Calculated properties

VASP (PBE) gives TiC on 1.8 nm HfO2 and 0.7 nm SiO2, oxygen plane with 2 N, contact plane with 4 Al, second plane with 2 B a VT of -0.447 V, a common logarithm of the gate leakage current per unit area of -0.748 A/cm², a 2D carrier density in the channel of 18.9 10¹²/cm² and an effective work function of 3.76 eV.
Our DFT code (PBE) gives the TiN-gated HfO₂/SiO₂ bilayer (2.57 nm/0.4 nm) containing 2 cap-plane Sc along with 3 O-plane and 4 contact-plane vacancies a VT of 0.610 V, a common logarithm of the gate leakage current per unit area of -7.58 A/cm², a 2D carrier density in the channel of 1.48 10¹²/cm², an effective work function of 4.81 eV and an ideal work of separation of 7.35 J/m^2.